First-principles data

baddeleyite (ZrO2), substitutional copper on the zirconium site (Cu_Zr), charge 0, spin 1/2, about C1 symmetry, nucleus: Zr with 7 O at 2.05 to 2.28 Å, 2.11 Å from the atom with the most spin; DD-PBE0 on HSE06 geometries (remark: hardly checked against measurements for such a metal; the isotropic part is numerically unsure by about 3 MHz; the isotropic part lacks core polarization); isotropic component of the ⁹¹Zr hyperfine tensor: 11.0 MHz
HfZrO4 (#7), substitutional fluorine on the oxygen site neighboring the hydrogen interstitial (F_O–H_i), polar orthorhombic phase, Hf and Zr in alternate (001) planes, charge +1, spin 1/2, on the O site with 1 Hf and 2 Zr at a mean 2.11 Å, about C1 symmetry, nucleus: Zr with 6 O at 2.10 to 2.40 Å and 1 F at 2.20 Å, with the most spin; DD-PBE0 on HSE06 geometries (remark: hardly checked against measurements for such a metal; this charge is never the stable one; much of the isotropic part may be the PAW potential's error; the isotropic part is numerically unsure by about 3 MHz; the orbital term is left out, and may be large; the isotropic part lacks core polarization); isotropic component of the ⁹¹Zr hyperfine tensor: 83.8 MHz